Calculated properties

Task: estimate the r2SCAN result for In at the Σ5 (001) twist grain boundary in bcc Mo (one segregated atom for every 0.99 nm² of boundary) (remark: not checked against measurements).
Answer: FS segregation energy with the solute in its most stable site on either fracture surface, substitutional site in bulk Mo as zero (negative = bound) -2.69 eV

Task: estimate the r2SCAN result for Zr at the Mo/β-Si3N4 coincidence phase boundary, (110) plane of Mo against (0001) plane of β-Si3N4 (one solute per 1.05 nm² of interface, lattice-matched at 15:2 surface cells with a 19.5° twist, mismatch strain of 3.6% and 1.5% taken up by Si3N4) (remark: not checked against measurements; an idealized interface, with no sites tried inside the Si3N4; the fracture surfaces are metastable; the parted face has a broken bond, near which the guest sits; includes a transfer of charge that parted faces wouldn't have).
Answer: E_seg^FS, solute from a bulk substitutional site in Mo to the Si3N4 fracture surface (negative = binding) -3.52 eV

Task: estimate the r2SCAN result for Zn segregant at the O-terminated Mo(110)/SiO2(0001) coincidence interface (SiO2 as α-quartz) (one solute per 1.19 nm² of interface, lattice-matched at 17:6 surface cells with a 4.7° twist, mismatch strain of -0.9% and -4.3% taken up by SiO2) (remark: not checked against measurements; an idealized interface, with no sites tried inside the SiO2; the partner has distorted; the conductor would break within itself first; the fracture surfaces are metastable; the bare oxygen-rich face may have a lower form).
Answer: E_seg^FS, solute from a bulk substitutional site in Mo to the Mo fracture surface (negative = binding) -2.59 eV

Task: estimate the r2SCAN result for silver at the coincidence boundary joining the (110) planes of molybdenum and body-centred cubic tantalum (interfacial solute density of one atom per 0.63 nm², 9:8 surface cells in coincidence at 19.5°, tantalum layer strained by 1.1% and 1.1%) (remark: not checked against measurements; an idealized interface, with no sites tried inside the Ta; an atom of the conductor has entered the other material).
Answer: E_seg^FS, solute from a bulk substitutional site in Mo to the Mo fracture surface (negative = binding) -3.00 eV